DFT results

Crystal	Symmetry	System	Theory	Remark	Result	measured
ordered Ge0.3Si0.7	R3m	+0.75% biaxial strain in the (0001) plane	AM05	-	energy relative to the unstrained structure 1.454 meV per atom; mean in-plane stress (negative in compression) 1.486 GPa	-
Cr-Ir compound CrIr3	Pm-3m	-	DFT (PBEsol)	-	atomic volume 13 Å3/atom	-
MgPb3SnTe5	R3m	-	DFT (PBEsol)	-	frequency of the lowest Γ-point optical mode (negative values denote imaginary frequencies) 33.47 cm-1	-
Al-Y-Pd compound AlYPd2	P4/mmm	on the lattice of MgYPd2	DFT-LDA	-	average DOS within approximately ±0.2 eV of the Fermi level 0.490 states/eV per atom; average Fermi velocity 6.244 10⁵ m/s	-
SrZn3O4 (strontium zinc oxide)	Pm-3m	-	AM05	-	ν (Hill average) 0.285; speed of sound (longitudinal, polycrystalline) 6.132 km/s; polycrystalline shear wave velocity 3.361 km/s; elastic Debye temperature θ_D 488.8 K	-
Rb5AuI4	I4/mmm	-	HISS	-	computed energy band gap 3.5 eV	-
ScBSe3	R-3c	-	DFT (PBEsol)	-	density ρ 4.454 g/cm3; mean nearest-neighbor separation 2.097 Å; a 6.261 Å; length of lattice vector c 19.29 Å; average Se-site bond length (first coordination sphere) 1.948 Å	-
Zn5MgS3Se3	P3m1	-	DFT-LDA	doubtful: it includes the strain energy of another functional's geometry	E_form -0.9 eV atom⁻¹	-
GaAl6As7	I-4m2	-	DFT (PBEsol)	-	computed direct gap E_g,dir 1.341 eV	-
Si7C	I-42m	-	AK13	-	computed direct gap E_g,dir 1.230 eV	-
V-Cr-Pt compound VCrPt4	Pmmm	+3% uniaxial strain along [010], other dimensions held	r2SCAN meta-GGA	doubtful	frequency of the lowest Γ-point optical mode (negative values denote imaginary frequencies) 57.15 cm-1	-
pyrite-type lead dioxide	-	+4.5% shear strain between [110] and [001]	WC	-	computed energy band gap 0.0 eV	unstrained PbO2 (β, P42/mnm): optical gap = 1.7 eV
La-Pt-Mg compound LaPt2Mg2	P4/mmm	-	HISS	-	atomic volume 21 Å3/atom	-
Ca2NaRbAsSb	P4mm	-	DFT-LDA	-	atomic volume 33 Å3/atom	-
MgNi2Al	P4/mmm	-	DFT (PBEsol)	-	atomic volume 13 Å3/atom	-
Cd2Si2AsN3	C2	-	HSE06 hybrid DFT	-	average electron effective mass 0.20 mₑ	-
AgBiO2 (silver bismuth oxide)	R-3m	-	r2SCAN meta-GGA	-	energy per atom referenced to the C2/m structure 51.20 meV per atom	-
ZnHg3S2Te2	Pmm2	+2.4% biaxial strain in the (001) plane	DFT-LDA	-	frequency of the lowest Γ-point optical mode (negative values denote imaginary frequencies) 14.35 cm-1	-
ZrScGe2As2	P4mm	-	OFR2	-	average DOS within approximately ±0.2 eV of the Fermi level 0.509 states/eV per atom	-
ordered In0.25Al0.75N	Pmm2	-	r2SCAN meta-GGA	-	atomic volume 12 Å3/atom	-
Hf-Pt-Zn compound HfPtZn	P-62m	-	HSE06 hybrid DFT	-	bulk elastic modulus 163 GPa	-
CsNaCrCl6 (cesium sodium chromium chloride)	P312	-	LDA+U	-	magnetic moment 0.2 μB per atom	-
MgCd2Zn2O5 (magnesium cadmium zinc oxide)	R3m	-	HISS	-	frequency of the lowest Γ-point optical mode (negative values denote imaginary frequencies) 38.87 cm-1	-
LaAu3Ge (lanthanum gold germanide)	Cm	-	r2SCAN meta-GGA	-	average DOS within approximately ±0.2 eV of the Fermi level 0.408 states/eV per atom	-